First-principles data

Pb4CdS5 in R-3m was studied in r2SCAN, where its volume per atom equals 25.3 Å^3/atom.